Computed values

Task: estimate the r2SCAN+rVV10 result for tetragonal Sr6Sb3O2 (#139).
Answer: density of states at the Fermi energy including spin-orbit interaction 0.42 per eV per atom

Task: estimate the r2SCAN result for Sc5Ru4Rh (P4/mmm).
Answer: average QTAIM charge of Sc 1.50 e, average QTAIM charge of Ru -1.50 e and average QTAIM charge of Rh -1.46 e